Hf2Se3Te [P-3m1, #164], P3m1 ordering, 12% unlike pairs | PET-MAD-S 1.6 (machine-learned potential) (remark: doubtful: it includes the strain energy of another functional's geometry) | energy of formation: -1.38 eV per atom
Cr2OSe [P-4m2, #115] | DFT-LDA (remark: not the ground state) | net moment: 1.41 μB per atom
VHfCN [R3m, #160], uniaxial strain ∥ [1-100]: +2%, transverse dimensions constant | DFT (PBEsol) | density of states within about 0.2 eV of the Fermi level: 0.462 states/eV per atom | mean Fermi velocity: 3.940 10⁵ m/s | energy relative to the unstrained cell: 6.391 meV/atom | uniaxial stress, positive in tension: 10.02 GPa
InGaAl2P4 [Pm] | PBE0@PBE | calculated smallest direct gap: 2.769 eV